First-principles data

[r²SCAN+rVV10] amine-functionalized monoclinic HfO2(001) (3.8 bridging NH2 per nm², 3.8 bridging OH per nm²), band of the symmetric Si-C stretch of CH3 bonded to Si (one mode per cell) at the reacting site after the step N-H* + SiMe3(NMe2) → N-SiMe3* + HNMe2, 1.1 nm² cell (remark: not checked against measurements; the product may have lower forms): IIR per cell (E ⊥ surface) = 0.0 km/mol
[r²SCAN+rVV10] amorphous InGaZnO4 with 6.9 OH per nm², band of the Ga-O stretch of O bonded to Ga and Si (one mode per cell) at the reacting site after the step O-SiH2(NHtBu)* + H2O → O-SiH2(OH)* + tBuNH2 (earlier: SiH2(NHtBu)2 binds at O-H and loses NHtBu as tBuNH2), 1.2 nm² cell (remark: not checked against measurements; one small patch, and a learned potential made the glass; the product may have lower forms): IIR per cell (E ⊥ surface) = 7.2 km/mol